{"compound": "4H-silicon carbide", "space_group": "P6₃mc, hexagonal", "system": "interstitial Cu, 4H structure, net charge +1", "method": "r2SCAN meta-GGA", "distance from Cu to C (the 4 nearest C) [Å]": 1.96, "stretching force constant between Cu and C (the 4 nearest C) [eV/Å²]": 9.8, "distance from Cu to Si (the 6 nearest Si) [Å]": 2.30, "stretching force constant between Cu and Si (the 6 nearest Si) [eV/Å²]": 5.6}